According to r²SCAN-D4/SMD//B3LYP-D4, the aqueous cleavage of the Si-O bond of SiF3-OSiH3 (a cluster model of SiO2) by HF2⁻ (6 further explicit waters, etchant at 1 mol/L, associative path) (remark: this method missed its lab check; in ωB97M-V/SMD it lies below a neighboring minimum, so is no barrier from that side) has a G(TS3, H transfer) − G(isolated reactants) at 25 °C of -42.5 kJ mol⁻¹.
According to rev-vdW-DF2, the reaction Rh(C2H4)2(Cp)* → Rh(C2H4)2* + (Cp)* on Rh(111) precovered with 3.8 NH per nm² (1.57 nm² cell) (remark: this method missed its lab check on clean surfaces' barriers; only an estimate, as no saddle converged) has an energy barrier for the surface reaction from the adsorbed initial state of 0.95 eV.
According to r²SCAN, cleavage along a (101̄0) plane doped with Ca at Al sites in AlN (P6₃mc, no. 186) (wurtzite-type, 1 Ca per 4 planar primitive cells (1.62 at./nm²), electrically neutral cell, fracture through the 1.79 Å gap between atomic planes, Al and N in the outermost layer of each face) (remark: not checked against measurements; may depend on the slab's thickness) has an E_seg per Ca atom (bulk → relaxed cleavage surface, negative values weaken cohesion) of -3.60 eV, a relaxed (W_sep − W_sep,pure)/W_sep,pure of -19.3 % and a Griffith work of fracture after relaxation (both fracture surfaces together) of 3.91 J/m2.
According to HISS, the vacancy–N complex (v_Zn–N_O) in InGaZnO₄ (P2/m, no. 10) (ordered cations, on the O site with 3 In + 1 Zn neighbours (mean 2.12 Å), after electron capture on the O site with 2 Ga + 2 Zn neighbours (mean 1.99 Å), spin 0 μB at +3 and 1 μB at +2) (remark: it has rearranged away from the named sites; the same atoms are lower as another defect; an unsure charge correction; such values missed their lab check) has a lattice relaxation energy in charge state +3, starting from the relaxed structure of charge state +2 of 1.61 eV, a Huang–Rhys S of the final charge state +3 after a vertical transition at the geometry of charge state +2 of 69, a ħω_eff, charge state q = +3, along the +3/+2 configuration coordinate of 21 meV, a lattice relaxation energy in charge state +2, starting from the relaxed structure of charge state +3 of 1.82 eV, a Huang–Rhys S of the final charge state +2 after a vertical transition at the geometry of charge state +3 of 60 and a ħω_eff, charge state q = +2, along the +3/+2 configuration coordinate of 28 meV.
According to B3LYP-D4/C-PCM, the first intermediate in the aqueous cleavage of the Si-N bond of Si(NHSiH3)(OH)2-NHSiH3 (a cluster model of silicon nitride) by HF2⁻ with NH4⁺ (3 further explicit waters, etchant at 1 mol/L, its parts already together, associative path; at this point: adduct) has a distance between the central Si and the leaving N of 1.762 Å, a new Si–F bond length of 1.798 Å and an angle between the newly formed bond and the leaving-group bond of 87 deg.
According to r²SCAN, a Zn atom (bonded to 4 O at 1.94 to 2.06 Å) in amorphous InGaZnO_x (In/Ga/Zn molar ratio 1/2/1) (no defects, quench #7) (remark: such values missed their lab check; a learned potential made the glass) has a ⁶⁷Zn quadrupolar coupling constant C_Q of 17.2 MHz and a quadrupole asymmetry parameter η of 0.71.
At the optB88-vdW//rev-vdW-DF2 level, N₂H₄ adsorbed at Ir(111) with 2.5 nm⁻² of pre-adsorbed Me-amd (1.61 nm² cell, Me-amd: N,N'-dimethylacetamidinate) (remark: the same calculation in rev-vdW-DF2 missed its lab check on clean surfaces; the clean surface's cell may differ in width) shows a change in adsorbate binding energy from the clean surface (positive = weakened, negative = strengthened) of 0.34 eV.
At the DD-PBE0 on HSE06 geometries level, Os incorporated on the Mg sublattice in MgO (Fm3̄m, no. 225) (charge +3, spin 3/2, about Oh symmetry, nucleus: O with 6 Mg at 2.08 to 2.14 Å, 3.6 Å from the atom with the most spin, mean of 8 alike) shows a ¹⁷O hyperfine coupling (Axx + Ayy + Azz)/3 of -0.33 MHz, an axial component of the ¹⁷O hyperfine tensor, (A∥ − A_iso)/2 of -0.22 MHz, a ¹⁷O quadrupole coupling constant of -0.07 MHz and a N↑ − N↓ in the atom's Voronoi cell of 0.002 electrons.
At the HSE06-D3(BJ)//r²SCAN+rVV10 with a ωB97M-V cluster correction level, the etch step (*O)3Si(OH) + HF(g) + NH3(g) → (*O)3SiF + H2O(g) + NH3(g) (HF replacing OH, with NH3 as the proton's relay) on (101̄0) α-quartz SiO₂ bearing 7.6 vicinal OH groups per nm² (lateral cell size: 1.31 nm²) (remark: r2SCAN+rVV10 missed its lab check on barriers; a higher saddle may lie on the way; the saddle covers only a later part of the step) shows a transition-state energy relative to the separated reactants of -0.41 eV.
According to RPBE on r²SCAN geometries, Mn hopping between interstitial positions in W (Pm3̄n, no. 223) (remark: not checked against measurements; activation energies built on it missed their lab check) has a migration energy for three-dimensional diffusion of 0.86 eV.
According to harmonic transition-state theory on rev-vdW-DF2, the reaction Mo(N(CH3)2)4* → Mo(CH3NCH2)(N(CH3)2)3* + H* on Si-terminated tetragonal MoSi2(112) precovered with 3.6 N(CH3)2 per nm² (periodic surface cell of 1.65 square nanometres) (remark: this method missed its lab check on clean surfaces' barriers; may be too fast, as any rise to the separated fragments isn't counted) has a log10 of the forward rate constant in s⁻¹ at 200 °C of 3.1, a log10 of the forward rate constant in s⁻¹ at 300 °C of 4.8, a log10 of the forward rate constant in s⁻¹ at 400 °C of 6.0 and a log10 of the unblocked reaction probability per gas-surface encounter at 300 °C (no blocking by the layer) of -7.8.
According to r²SCAN, a Ga atom (bonded to 5 O; 2.32 Å from the defect) at interstitial H (charge -1; as a hydroxyl; nearest metals Ga at 2.3 Å, Zn at 2.4 Å, In at 2.7 Å, Zn at 2.8 Å and In at 2.9 Å) in amorphous InGaZnO_x (In/Ga/Zn molar ratio 5/1/3) (remark: not checked against measurements; a learned potential made the glass; it may ionize in a larger cell; metals trap two of the electrons, and in HSE06 such forms are almost never as stable as charge +1; includes a lasting rearrangement of the glass; without the cell's charged background, about 0.2 eV higher per unit of positive charge; with the core hole its sign may differ) has a ΔEB(Ga 1s, initial state) with respect to the pristine-film Ga average of -0.35 eV and a change in the atom's initial-state Ga 1s binding energy on introducing the defect of 0.06 eV.
At the HSE06 on r²SCAN+rVV10 geometries level, Y-doped ferroelectric orthorhombic HfO₂ (Pca2_1) with 12.5% of the cations substituted, the dopants clustered on neighboring sites and charge-compensating vacancies on 3.12% of the O sites (stress-free Hf₂₈Y₄O₆₂ supercell, uniform polarization switching with interchange of the polar and nonpolar layers) (remark: not checked against measurements) shows a ferroelectric switching barrier of 53.5 meV per formula unit.
At the r²SCAN level, a Zn atom (bonded to 4 O at 1.92 to 1.98 Å) in amorphous In-Zn mixed oxide with a molar In-to-Zn ratio of 1:5 (no defects, quench #6) (remark: such values missed their lab check; a learned potential made the glass) shows a ⁶⁷Zn quadrupolar coupling constant C_Q of -8.2 MHz and a quadrupole asymmetry parameter η of 0.63.
At the ωB97X-D3(BJ) level, the gas-phase addition MoOCl4 + HF → Mo(OH)Cl4F shows a Hirshfeld (stockholder) charge of molybdenum in the product of 0.85 e.
According to r²SCAN, Ar at the bcc Mo Σ5 (210)[001] symmetric tilt GB (0.89 nm² per solute atom) (remark: this method missed its lab check) has a segregation energy at the preferred site with respect to the substitutional position in bulk Mo (negative = exothermic) of -2.25 eV.